Calculated properties

formula & symmetry & case & theory & average DOS within approximately ±0.4 eV of the Fermi level [states/eV per atom] & largest local spin magnetic moment μ_spin [Bohr magnetons] & energy relative to the ferromagnetically initialized state [meV per Mn atom] \\
\hline
tetragonal SnMnGe & I4mm & spins up-up-down-down & PBEsol & 0.763 & 2.382 & 87.21 \\